Calculated properties

1. 4H-silicon carbide, (Al_Si + Al_Si) complex, both on k sites of Si, spin moment 2 μB in charge state 0 and 1 μB in charge state -1, metastable in charge state -1: DFT-HSE06 (remark: the spin is unsure) ΔQ in the one-dimensional configuration coordinate diagram (0/-1) 0.34 amu^½ Å, maximum ionic displacement between the 0 and -1 charge states 0.03 Å
2. Si(100)-(2×1) slab with one OH at the same end of every dimer in a row and one H at the opposite end, Cl atom (in Cl2Si; bonded to Si; one of 2 alike) of reacted SiCl2 (turned into Cl2HOSi (with OH from the slab, on Si)), adsorbate coverage of 0.85 per nm²: PBEsol ΔSCF on r2SCAN+rVV10 geometries (remark: its lab check passed, but had no case like this; the surface is metastable, as it has a lower form; other products may be lower) EB(Cl 2p3/2) (adsorbate-free surface E_vac = 0, calibrated to one experimental line) 204.10 eV